DFT results

gallium tantalate [Pna21, orthorhombic] by r²SCAN => rms displacement at 298 K (O, a) 0.072 Å, rms displacement at 298 K (O, b) 0.072 Å, rms displacement at 298 K (O, c) 0.069 Å
O13Sc2Zr5 [R3, rhombohedral] by r²SCAN => largest shear thickness coupling k2 0.2 %, largest clamped film e31f 0.24 C/m², largest harvesting figure 0.21 GPa
tellurium disulfide [C2, monoclinic], CB electrons by r²SCAN+SOC (remark: The undoped crystal's own electrons and holes change the coefficient by 10 μV/K or more up to 10¹⁸ per cm³ at 900 K, and the second set's often at heavier doping and lower temperature too. Those values hang on the gap, and on giving electrons and holes the same relaxation time. r2SCAN usually makes a gap too narrow. HSE06 gives these bands a gap of 1.77 eV) => highest power factor over relaxation time (with a coefficient of at least 100 microvolt per K, 300 K) 7.0 ×10¹⁰ W/(m K² s)
ThReB4 [Cmmm], holes by r²SCAN+SOC (remark: The undoped crystal's own electrons and holes change the coefficient by 10 μV/K or more up to 10²¹ per cm³ at 300 K, up to 10²¹ at 600 K and up to 10²¹ at 900 K, and the second set's often at heavier doping and lower temperature too. Those values, of which some even have their sign reversed, hang on the overlap, and on giving electrons and holes the same relaxation time. r2SCAN can close a real gap. HSE06 gives these bands no gap) => Seebeck coefficient at 300 K (doping 1e+18 per cm³) -7 μV/K, Seebeck coefficient at 300 K (doping 1e+19 per cm³) -7 μV/K, Seebeck coefficient at 300 K (doping 1e+20 per cm³) -7 μV/K, Seebeck coefficient at 300 K (doping 1e+21 per cm³) -8 μV/K
BaCu3InS4 [Ama2, orthorhombic] by r²SCAN+SOC (remark: The undoped crystal's own electrons and holes change the coefficient by 10 μV/K or more up to 10¹⁸ per cm³ at 900 K, and the second set's often at heavier doping and lower temperature too. Those values hang on the gap, and on giving electrons and holes the same relaxation time. r2SCAN usually makes a gap too narrow. HSE06 gives these bands a gap of 2.03 eV) => undoped Seebeck coefficient (a, 600 K) -198 μV/K, undoped Seebeck coefficient (a, 900 K) -162 μV/K, undoped Seebeck coefficient (b, 600 K) -961 μV/K, undoped Seebeck coefficient (b, 900 K) -656 μV/K, undoped Seebeck coefficient (c, 600 K) -905 μV/K, undoped Seebeck coefficient (c, 900 K) -625 μV/K
BaGa2Se4 [I422, tetragonal] by r²SCAN and r²SCAN+rVV10 => electronic permittivity 5.56, ionic permittivity 4.03, refractive index 2.36, birefringence 0.269, reflectance below the gap 0.164, electronic polarisability 28.7 Å³ per formula unit
sodium ditellurite [C2/c, monoclinic] by r²SCAN => electronic permittivity 3.59, ionic permittivity 14.3, refractive index 1.90, birefringence 0.267, reflectance below the gap 0.096, electronic polarisability 15.1 Å³ per formula unit
AsGeInS [P3m1, trigonal] by r²SCAN+rVV10 and r²SCAN => electron Frohlich coupling 0.127, electron polaron binding 4.4 meV, electron polaron mass 0.15 m_e, hole Frohlich coupling 0.241, hole polaron binding 8.2 meV, hole polaron mass 0.35 m_e
NaNbSe2 [P63/mmc] by r²SCAN+SOC (remark: The undoped crystal's own electrons and holes change the coefficient by 10 μV/K or more up to 10¹⁸ per cm³ at 600 K and up to 10¹⁹ at 900 K, and the second set's often at heavier doping and lower temperature too. Those values, of which some even have their sign reversed, hang on the gap, and on giving electrons and holes the same relaxation time. r2SCAN usually makes a gap too narrow. HSE06 gives these bands a gap of 0.97 eV) => undoped carriers of each sign (600 K) 1.3e+17 per cm³, undoped carriers of each sign (900 K) 2.6e+18 per cm³
Ba3P3Sn [P21/c, monoclinic], CB electrons by r²SCAN+SOC (remark: The undoped crystal's own electrons and holes change the coefficient by 10 μV/K or more up to 10¹⁸ per cm³ at 900 K, and the second set's often at heavier doping and lower temperature too. Those values hang on the gap, and on giving electrons and holes the same relaxation time. r2SCAN usually makes a gap too narrow. HSE06 gives these bands a gap of 1.37 eV) => Seebeck coefficient at 300 K (doping 1e+18 per cm³) -530 μV/K, Seebeck coefficient at 300 K (doping 1e+19 per cm³) -333 μV/K, Seebeck coefficient at 300 K (doping 1e+20 per cm³) -155 μV/K, Seebeck coefficient at 300 K (doping 1e+21 per cm³) -47 μV/K
AgBaF6Ir [P312, trigonal] by r²SCAN (remark: has imaginary modes; without LO-TO splitting) => highest zone-center phonon frequency 539 cm-1
AsBaFZn [P4/nmm, tetragonal] by HSE06+SOC => undoped conductivity over relaxation time (600 K) 0.00093 ×10¹⁸ per Ω m s, undoped conductivity over relaxation time (900 K) 0.031 ×10¹⁸ per Ω m s